DFT results

r²SCAN gives C15b PrMgNi₄ a N(E_F) of 0.56 per eV per atom.

r2SCAN+rVV10 predicts that VOF₃ (space group Pc) has an E_hull of 18 meV per atom, a cohesive energy per atom of 4.96 eV/atom and a mass density of 3.37 g cm⁻³. Experiment gives VOF3 (phase not stated) a density of 2.459 g/cm³ (293 K, pycnometry).